Simulation summary

Q: What does r2SCAN+rVV10 give for SiHCl3 on dehydrated amorphous SiO2 with strained, exposed Si and 1.4 free OH/nm² (non-dissociative adsorption, θ = 0.69 nm⁻²) (remark: one small patch, and a learned potential made the glass; the surface is metastable, as it has a lower form; at best metastable, as a reacted form is lower in r2SCAN+rVV10)?
A: The deformation energy of the surface is 0.03 eV, the deformation energy of the adsorbate is 0.01 eV, the interaction energy of the deformed adsorbate and surface is -0.61 eV, the nonlocal dispersion term of the adsorption energy is -0.39 eV, the zero-point energy change on adsorption is 0.02 eV and the highest harmonic wavenumber of the adsorbate is 2341 cm-1.

Q: What does r2SCAN+rVV10 give for acetic acid adsorbed on Si(100)-(2×1), with one Cl on each dimer atom (non-dissociative adsorption, θ = 0.85 nm⁻²)?
A: The deformation energy of the surface is 0.27 eV, the deformation energy of the adsorbate is 0.02 eV, the interaction energy of the deformed adsorbate and surface is -0.59 eV and the nonlocal dispersion term of the adsorption energy is -0.27 eV.